DFT results

When a Ta_V center in Mo₅Ti₂V (space group I4/mmm, No. 139) (1 of 4 replaced) is calculated with HISS, the density of states within about 0.4 eV of the Fermi level is 0.860 states/eV per atom.
When the (11-20) surface of CoPtNi3 (space group R3m) (7.7 Å film) is calculated with LDA, the computed band gap is 0.00 eV.
When HfSbTe (space group Immm, No. 71) is calculated with r2SCAN, the energy of formation is -0.73 eV/atom.
We ran optB88-vdW on the (010) surface of HgMg₂S₃ (space group Fdd2, No. 43) (film thickness 6.1 Å) and found that its computed smallest direct gap is 2.332 eV.
We ran HSE06 on the (010) surface of As₃GaIn₃N (space group Cm, No. 8) (film thickness 10.1 Å) and found that its electron affinity is 4.38 eV.
When the (101) surface of CuSr₂ (space group I4/mcm, No. 140) (film thickness 10.3 Å) is calculated with PET-OMat-S (machine-learned potential) (remark: doubtful: the cells may differ in a second way, such as a distortion that only some of them made, so their differences needn't come from the stated change), the surface energy is 0.29 J/m2.
When a neutral V_O center in Nb₆O (space group C2/m, No. 12) (Nb-rich case, periodic cell with 28 atoms) is calculated with PBEsol, the defect formation energy is 0.38 eV.
We ran r²SCAN+SOC on a Pb_Ag center (site 2 of 4) in AgAl (space group Fmm2, No. 42) (1 of 12 replaced) and found that its density of states within about 0.4 eV of the Fermi level is 0.352 states/eV per atom.
When a P_C center (site 1 of 3) in CHfNTi (space group P4mm, No. 99) (1 of 12 replaced) is calculated with PBEsol, the substitution energy is 2.18 eV.
When a neutral Si_Zn center (4-fold site) in MgO₈Si₂Zn₃ (space group Imm2, No. 44) (supercell size: 28 atoms) is calculated with r2SCAN, the computed widest gap near the Fermi level is 1.427 eV and the computed gap between filled and empty levels is 1.122 eV.
We ran PBEsol on a Re_Pt center in Pt₂Si₃ (space group P6₃/mmc, No. 194) (25% Re-doped) and found that its density of states within about 0.4 eV of the Fermi level is 0.381 states/eV per atom.
When a neutral C vacancy (next to 2 Nb, 1 Ti and 3 W) in TiNb2WC2 (space group Pm) (24-atom cell) is calculated with HSE06, the density of states within about 0.4 eV of the Fermi level is 0.419 states/eV per atom.
When GeTiV (space group I4/mmm, No. 139) is calculated with PBEsol, the volume is 14.6 Å³/atom.
We ran PBEsol on the (112̄0) surface of Mg₂Pd₃Sb (space group P3̄m1, No. 164) (film thickness 9.1 Å) and found that its density of states within about 0.2 eV of the Fermi level is 0.347 states/eV per atom.
When AsGaIn₂P₂ (space group Cm, No. 8) is calculated with HSE06, the computed widest gap near the Fermi level is 1.208 eV and the computed gap between filled and empty levels is 1.208 eV.
We ran HSEsol on the (100) surface of CaCoIrSi₂ (space group I4̄m2, No. 119) (film thickness 4.0 Å) and found that its net moment is 0.34 μB/atom.